Sc<sub>6</sub>GaTe<sub>5</sub> (C2/m, #12) was studied in r2SCAN+rVV10, where its electrons per atom (filled shells, Sc 3d) equals 1.9, its band centre from the Fermi level (filled shells, Sc 3d) equals -2.63 eV, its electrons per atom (filled shells, Ga 4s) equals 1.3, its band centre from the Fermi level (filled shells, Ga 4s) equals -6.60 eV, its electrons per atom (filled shells, Ga 4p) equals 2.8 and its band centre from the Fermi level (filled shells, Ga 4p) equals -1.78 eV.

Within DFT-r2SCAN, CaRh<sub>3</sub>Ge<sub>2</sub> (P6/mmm, #191) is found to have an electrons per atom (filled shells, Rh 4d) of 8.5, a band centre from the Fermi level (filled shells, Rh 4d) of -2.54 eV, an electrons per atom (filled shells, Ge 4s) of 1.4, a band centre from the Fermi level (filled shells, Ge 4s) of -9.50 eV, an electrons per atom (filled shells, Ge 4p) of 2.8 and a band centre from the Fermi level (filled shells, Ge 4p) of -3.93 eV.

Within DFT-r2SCAN, ScZrRu (C2/m) is found to have an electrons per atom (filled shells, Sc 3d) of 1.7, a band centre from the Fermi level (filled shells, Sc 3d) of -1.73 eV, an electrons per atom (filled shells, Zr 4d) of 3.0, a band centre from the Fermi level (filled shells, Zr 4d) of -2.02 eV, an electrons per atom (filled shells, Ru 4d) of 7.5 and a band centre from the Fermi level (filled shells, Ru 4d) of -2.46 eV.

C17H17NO5 (P-1) was studied in r2SCAN+rVV10, where its electrons per atom (filled shells, N 2p) equals 3.2 and its band centre from the valence band top (filled shells, N 2p) equals -5.95 eV.

Y<sub>3</sub>MgN (Pmmm, #47) was studied in DFT-r2SCAN, where its electrons per atom (filled shells, Y 4d) equals 2.0, its band centre from the Fermi level (filled shells, Y 4d) equals -1.46 eV, its electrons per atom (filled shells, N 2p) equals 4.1 and its band centre from the Fermi level (filled shells, N 2p) equals -3.73 eV.

Within DFT-r2SCAN, LaPt<sub>3</sub>Ge (P4mm, #99) is found to have an electrons per atom (filled shells, Ge 4s) of 1.4, a band centre from the Fermi level (filled shells, Ge 4s) of -9.83 eV, an electrons per atom (filled shells, Ge 4p) of 2.8 and a band centre from the Fermi level (filled shells, Ge 4p) of -4.37 eV.

Within DFT-r2SCAN, Sr<sub>4</sub>Au<sub>2</sub>O (I4/mmm, #139) is found to have an electrons per atom (filled shells, Au 5d) of 9.9, a band centre from the Fermi level (filled shells, Au 5d) of -4.73 eV, an electrons per atom (filled shells, O 2p) of 5.4 and a band centre from the Fermi level (filled shells, O 2p) of -4.12 eV.

CeSnCl<sub>6</sub> (P-31c, #163) was studied in r2SCAN+rVV10, where its electrons per atom (filled shells, Ce 5d) equals 1.9, its electrons per atom (filled shells, Ce 4f) equals 1.0, its band centre from the valence band top (filled shells, Ce 4f) equals -1.75 eV, its electrons per atom (filled shells, Sn 5s) equals 1.9, its band centre from the valence band top (filled shells, Sn 5s) equals -4.68 eV and its electrons per atom (filled shells, Sn 5p) equals 1.3.

K<sub>3</sub>HBr<sub>2</sub> (P-3m1, #164) was studied in r2SCAN+rVV10, where its electrons per atom (filled shells, K 3p) equals 6.0, its band centre from the valence band top (filled shells, K 3p) equals -12.82 eV, its electrons per atom (filled shells, H 1s) equals 1.6, its band centre from the valence band top (filled shells, H 1s) equals -0.15 eV, its electrons per atom (filled shells, Br 4p) equals 5.8 and its band centre from the valence band top (filled shells, Br 4p) equals -1.89 eV.

Within DFT-r2SCAN, Dy<sub>3</sub>Co<sub>2</sub>Ge<sub>4</sub> (C2/m, #12) is found to have an electrons per atom (filled shells, Ge 4p) of 2.9 and a band centre from the Fermi level (filled shells, Ge 4p) of -3.06 eV.

K<sub>2</sub>Th<sub>2</sub>PuTe<sub>6</sub> (C2/m, #12) was studied in r2SCAN+rVV10, where its electrons per atom (filled shells, Pu 5f) equals 5.7, its band centre from the Fermi level (filled shells, Pu 5f) equals -0.59 eV, its electrons per atom (filled shells, Te 5s) equals 1.7, its band centre from the Fermi level (filled shells, Te 5s) equals -11.59 eV, its electrons per atom (filled shells, Te 5p) equals 4.6 and its band centre from the Fermi level (filled shells, Te 5p) equals -3.20 eV.

Ti<sub>3</sub>V<sub>3</sub>C (Fd-3m, #227) was studied in DFT-r2SCAN, where its electrons per atom (filled shells, Ti 3d) equals 2.9, its band centre from the Fermi level (filled shells, Ti 3d) equals -1.48 eV, its electrons per atom (filled shells, V 3d) equals 4.0, its band centre from the Fermi level (filled shells, V 3d) equals -1.30 eV, its electrons per atom (filled shells, C 2p) equals 3.4 and its band centre from the Fermi level (filled shells, C 2p) equals -3.17 eV.

RhIrPdPt (R3m) was studied in DFT-r2SCAN, where its electrons per atom (filled shells, Pt 5d) equals 8.9 and its band centre from the Fermi level (filled shells, Pt 5d) equals -3.57 eV.

TiCrAlC (P63mc) was studied in DFT-r2SCAN, where its electrons per atom (filled shells, Ti 3d) equals 2.9, its band centre from the Fermi level (filled shells, Ti 3d) equals -2.57 eV, its electrons per atom (filled shells, Cr 3d) equals 5.1, its band centre from the Fermi level (filled shells, Cr 3d) equals -2.52 eV, its electrons per atom (filled shells, Al 3p) equals 2.3 and its band centre from the Fermi level (filled shells, Al 3p) equals -3.19 eV.

La<sub>8</sub>Ga<sub>2</sub>Si (C2/m, #12) was studied in DFT-r2SCAN, where its electrons per atom (filled shells, Ga 4p) equals 2.1, its band centre from the Fermi level (filled shells, Ga 4p) equals -1.33 eV, its electrons per atom (filled shells, Si 3p) equals 2.7 and its band centre from the Fermi level (filled shells, Si 3p) equals -2.09 eV.

Sc<sub>3</sub>IrCu (Cmcm, #63) was studied in DFT-r2SCAN, where its electrons per atom (filled shells, Sc 3d) equals 1.9, its band centre from the Fermi level (filled shells, Sc 3d) equals -2.03 eV, its electrons per atom (filled shells, Ir 5d) equals 8.1, its band centre from the Fermi level (filled shells, Ir 5d) equals -3.11 eV, its electrons per atom (filled shells, Cu 3d) equals 9.7 and its band centre from the Fermi level (filled shells, Cu 3d) equals -3.35 eV.

Within DFT-r2SCAN, BaLaZrN<sub>3</sub> (P2<sub>1</sub>/m, #11) is found to have an electrons per atom (filled shells, Zr 4d) of 2.2, a band centre from the valence band top (filled shells, Zr 4d) of -2.69 eV, an electrons per atom (filled shells, N 2p) of 4.2 and a band centre from the valence band top (filled shells, N 2p) of -1.85 eV.

C<sub>7</sub>H<sub>5</sub>I<sub>2</sub>O<sub>2</sub>Re (C2/m, #12) was studied in r2SCAN+rVV10, where its electrons per atom (filled shells, O 2p) equals 4.4, its band centre from the valence band top (filled shells, O 2p) equals -6.46 eV, its electrons per atom (filled shells, I 5p) equals 5.2 and its band centre from the valence band top (filled shells, I 5p) equals -1.52 eV.

LiFeGe<sub>2</sub>O<sub>6</sub> (C2/c, #15) was studied in r2SCAN+U, where its electrons per atom (filled shells, Fe 3d) equals 5.6, its band centre from the valence band top (filled shells, Fe 3d) equals -5.54 eV, its electrons per atom (filled shells, Ge 4s) equals 0.5, its band centre from the valence band top (filled shells, Ge 4s) equals -7.51 eV, its electrons per atom (filled shells, Ge 4p) equals 1.0 and its band centre from the valence band top (filled shells, Ge 4p) equals -4.38 eV.

K<sub>2</sub>MgPd<sub>2</sub>O<sub>6</sub> (C2/m, #12) was studied in DFT-r2SCAN, where its electrons per atom (filled shells, K 3p) equals 5.9, its band centre from the valence band top (filled shells, K 3p) equals -12.52 eV, its electrons per atom (filled shells, Pd 4d) equals 7.9, its band centre from the valence band top (filled shells, Pd 4d) equals -3.40 eV, its electrons per atom (filled shells, O 2p) equals 5.0 and its band centre from the valence band top (filled shells, O 2p) equals -2.51 eV.

Within DFT-r2SCAN, CeGeOSe<sub>2</sub> (P2<sub>1</sub>/m, #11) is found to have an electrons per atom (filled shells, Ge 4p) of 1.7, a band centre from the Fermi level (filled shells, Ge 4p) of -3.40 eV, an electrons per atom (filled shells, O 2p) of 4.6, a band centre from the Fermi level (filled shells, O 2p) of -4.35 eV, an electrons per atom (filled shells, Se 4p) of 4.4 and a band centre from the Fermi level (filled shells, Se 4p) of -2.65 eV.

W3MoSe2S6 (P-6m2) was studied in r2SCAN+rVV10, where its electrons per atom (filled shells, S 3p) equals 4.3 and its band centre from the valence band top (filled shells, S 3p) equals -4.21 eV.

Within DFT-r2SCAN, La<sub>3</sub>Co<sub>4</sub>Ga<sub>2</sub> (C2/m, #12) is found to have an electrons per atom (filled shells, Ga 4s) of 1.2, a band centre from the Fermi level (filled shells, Ga 4s) of -6.89 eV, an electrons per atom (filled shells, Ga 4p) of 2.5 and a band centre from the Fermi level (filled shells, Ga 4p) of -2.50 eV.

Within DFT-r2SCAN, K2SrCeO4 (P2/m) is found to have an electrons per atom (filled shells, K 3p) of 6.0, a band centre from the valence band top (filled shells, K 3p) of -12.42 eV, an electrons per atom (filled shells, Ce 5d) of 1.5, a band centre from the valence band top (filled shells, Ce 5d) of -1.74 eV, an electrons per atom (filled shells, Ce 4f) of 0.9 and a band centre from the valence band top (filled shells, Ce 4f) of -0.64 eV.

Within DFT-r2SCAN, DyAsSe (Pnma, #62) is found to have an electrons per atom (filled shells, Dy 5d) of 2.0, an electrons per atom (filled shells, As 4s) of 1.7, a band centre from the Fermi level (filled shells, As 4s) of -10.83 eV, an electrons per atom (filled shells, As 4p) of 3.4, an electrons per atom (filled shells, Se 4p) of 4.6 and a band centre from the Fermi level (filled shells, Se 4p) of -2.76 eV.

Within DFT-r2SCAN, PdPtIn (C2/m, #12) is found to have an electrons per atom (filled shells, Pd 4d) of 9.3, a band centre from the Fermi level (filled shells, Pd 4d) of -3.00 eV, an electrons per atom (filled shells, Pt 5d) of 9.1, a band centre from the Fermi level (filled shells, Pt 5d) of -3.00 eV, an electrons per atom (filled shells, In 5s) of 1.1 and a band centre from the Fermi level (filled shells, In 5s) of -6.49 eV.

Within DFT-r2SCAN, Y<sub>2</sub>Co<sub>3</sub>NiGe<sub>4</sub> (P-4m2, #115) is found to have an electrons per atom (filled shells, Ge 4s) of 1.4, a band centre from the Fermi level (filled shells, Ge 4s) of -9.17 eV, an electrons per atom (filled shells, Ge 4p) of 3.0 and a band centre from the Fermi level (filled shells, Ge 4p) of -3.50 eV.

GaSn<sub>2</sub>Bi (R3m, #160) was studied in r2SCAN+rVV10, where its electrons per atom (filled shells, Ga 4s) equals 1.3, its band centre from the Fermi level (filled shells, Ga 4s) equals -6.18 eV, its electrons per atom (filled shells, Ga 4p) equals 2.1, its band centre from the Fermi level (filled shells, Ga 4p) equals -3.99 eV, its electrons per atom (filled shells, Sn 5s) equals 1.5 and its band centre from the Fermi level (filled shells, Sn 5s) equals -6.81 eV.

C<sub>14</sub>H<sub>18</sub>Br<sub>4</sub>GeN<sub>2</sub> (Cmce, #64) was studied in r2SCAN+rVV10, where its electrons per atom (filled shells, Ge 4p) equals 1.5, its band centre from the valence band top (filled shells, Ge 4p) equals -3.87 eV, its electrons per atom (filled shells, C 2p) equals 2.8, its band centre from the valence band top (filled shells, C 2p) equals -4.83 eV, its electrons per atom (filled shells, Br 4p) equals 5.4 and its band centre from the valence band top (filled shells, Br 4p) equals -1.38 eV.

Within r2SCAN+U, Ce<sub>2</sub>NBr<sub>3</sub> (I4<sub>1</sub>/a, #88) is found to have an electrons per atom (filled shells, Ce 5d) of 1.4, a band centre from the valence band top (filled shells, Ce 5d) of -3.17 eV, an electrons per atom (filled shells, Ce 4f) of 1.2, a band centre from the valence band top (filled shells, Ce 4f) of -0.25 eV, an electrons per atom (filled shells, N 2p) of 3.9 and a band centre from the valence band top (filled shells, N 2p) of -2.10 eV.

Within r2SCAN+rVV10, Li<sub>2</sub>LaSbSe<sub>4</sub> (Imma, #74) is found to have an electrons per atom (filled shells, La 5d) of 1.8, an electrons per atom (filled shells, La 4f) of 0.2, a band centre from the valence band top (filled shells, La 4f) of -1.53 eV, an electrons per atom (filled shells, Sb 5s) of 2.0, a band centre from the valence band top (filled shells, Sb 5s) of -8.13 eV and an electrons per atom (filled shells, Sb 5p) of 2.3.

C<sub>2</sub>H<sub>5</sub>K<sub>2</sub>NO<sub>5</sub>S<sub>2</sub> (P2<sub>1</sub>/c, #14) was studied in r2SCAN+rVV10, where its electrons per atom (filled shells, K 3p) equals 6.0, its band centre from the valence band top (filled shells, K 3p) equals -11.95 eV, its electrons per atom (filled shells, C 2p) equals 2.3, its band centre from the valence band top (filled shells, C 2p) equals -6.12 eV, its electrons per atom (filled shells, O 2p) equals 4.8 and its band centre from the valence band top (filled shells, O 2p) equals -3.34 eV.